Computed values

PBE run on copper thiogallate (space group P3m1), neutral Cu vacancy defect, biaxial ε∥ = -4.5% on (0001), 36 atoms/cell finished: average outward breathing displacement of the defect's nearest neighbours = -0.132 Å, maximum host-atom displacement = 0.199 Å
PBE run on SnSi3Ge4 (space group Pmm2), neutral Si vacancy (site 2 of 2), 32-atom cell finished: average outward breathing displacement of the defect's nearest neighbours = -0.290 Å, maximum host-atom displacement = 0.679 Å
PBEsol run on beta-trigermanium tetranitride, neutral N vacancy defect (site 2 of 2), 28 atoms per supercell finished: average outward breathing displacement of the defect's nearest neighbours = -0.107 Å, maximum host-atom displacement = 0.108 Å
r²SCAN run on C15 yttrium dialuminide, neutral Al vacancy defect, 48 atoms per supercell finished: average outward breathing displacement of the defect's nearest neighbours = -0.004 Å, maximum host-atom displacement = 0.031 Å